Computed values

Crystal & Space group & Functional & Density of states within about 0.4 eV of the Fermi energy [states/eV per atom] \\
\hline
LaCoC & P2$_{1}$/c & r²SCAN & 0.466 \\
Y8PtGe3Te4 & R-3m & optB88-vdW & 0.439 \\
CaAg$_{2}$AlS$_{4}$ & I-42m & LDA & 0.265 \\
HfZr$_{3}$O & R-3m & PBEsol & 0.822 \\